Simulation summary

DFT (r2SCAN) predicts that Co3RuCu2Al6 in I4mm has a volume of 12.2 Å³ per atom.

PET-OMat-S (machine-learned potential) gives TiCoGe in Pnma a volume of 13.9 Å³ per atom.